Compound & Space group & Theory & Remark & Result \\
\hline
Bi$_{2}$MgTe$_{4}$ (bismuth magnesium telluride) & #166 & r²SCAN+rVV10 & - & shear modulus 19 GPa; Young's modulus 47 GPa \\
Ga$_{3}$Sb(NO$_{2}$)$_{4}$(NO$_{3}$)$_{16}$ (001) & #82 & r²SCAN+rVV10 & perhaps lowered by a distortion & surface energy 0.22 J/m2 \\